Computed values

## NaBaAgGeS4 (space group I-4)
GGA-PBEsol results
ΔE_f: -1.01 eV per atom